## α-cristobalite SiO2(101) with 4.9 single silanols per nm², band of the antisymmetric Si-C stretch of CH3 bonded to Si (mixed with the rock of CH3 bonded to Si; one mode per cell) at the reacting site before the step O-SiMe3* + ZnEt2 → O-ZnEt* + SiMe3Et (earlier: SiMe3(NMe2) binds at O-H and loses NMe2 as HNMe2), 1.6 nm² cell
rev-vdW-DF2 results
average length of the bonds undergoing the stretching vibration: 1.871 Å

## bare (0001)-oriented Ru, band of the antisymmetric W-F stretch of F bonded to W (one mode per cell) at the reacting site after the step WF5* → WF4* + F* (earlier: WF6 dissociates at its bond to F), 1.0 nm² per periodic cell
PBEsol results
remark: the product may have lower forms
average length of the bonds undergoing the stretching vibration: 1.847 Å

## hydroxyl-terminated monoclinic HfO2(-111) with 2.3 terminal and 2.3 bridged OH per nm², band of the antisymmetric C-H stretch of CH3 bonded to In (4 modes per cell) at the reacting site after the step O-H* + InMe3 → O-InMe2* + CH4, 1.3 nm² per periodic cell
rev-vdW-DF2 results
remark: the product may have lower forms
average length of the bonds undergoing the stretching vibration: 1.100 Å

## H-passivated Si(100)-2×1 surface made up of H–Si–Si–H dimers, band of the C-C stretch of CH bonded to two C and Ru (mixed with the bend of CH bonded to two C and Ru; C-C stretch of CH2 bonded to two C; the highest in wavenumber of 3 such; one mode per cell) at the reacting site after the step Si-H* + Ru(EtCp)(dmpd) → Si-Ru(EtCp)* + Hdmpd (dmpd = 2,4-dimethylpentadienyl), 1.2 nm² per periodic cell
r2SCAN+rVV10 results
remark: the product may have lower forms
average length of the bonds undergoing the stretching vibration: 1.428 Å
Cartesian force constant of the bonded pair projected onto the bond axis: 27.7 eV/Å²
participation of the named motion in the band: 35 %